DFT results

orthorhombic CaMg2CdO4 in Cmmm, no. 65 / WC / hole mass (harmonic mean over directions) 0.875 m_e